First-principles data

According to r2SCAN, orthorhombic DyO6SbTi (Pna2_1) (remark: 4f moments left out) has a magnetic moment of 0.00 μB per atom.

At the r2SCAN+rVV10 level, orthorhombic SiTe (silicon monotelluride) (Cmc2_1) shows a magnetic moment of 0.00 μB per atom.

At the HSE06 level, hexagonal SrGa12O19 (strontium hexagallate) (P6_3mc) shows a magnetic moment of 0.00 μB per atom.

According to r2SCAN, CaGe2 (P-3m1) has a magnetic moment of 0.00 μB per atom.

At the vdW-DF-cx level, SbTe2S6 (C2/m) shows a magnetic moment of 0.00 μB per atom.

At the r2SCAN level, Ag2GeO3 (Cmc21) shows a magnetic moment of 0.00 μB per atom.

According to r2SCAN+rVV10, trigonal BaNa2O2 (P-3m1) has a magnetic moment of 0.00 μB per atom.

At the r2SCAN level, tetragonal ITeV (I-4m2) (remark: the magnetic order is undecided) shows a magnetic moment of 0.67 μB per atom.

According to HSE06, Bi2Te2O7 (C2/m) has a magnetic moment of 0.00 μB per atom.

According to r2SCAN+rVV10, delafossite LuAgO2 (R-3m) has a magnetic moment of 0.00 μB per atom.

According to r2SCAN, tetragonal BiNb5 (P4_2/mmc) has a magnetic moment of 0.00 μB per atom.

According to r2SCAN+rVV10, monoclinic silicon pyrophosphate (P2_1/c) has a magnetic moment of 0.00 μB per atom.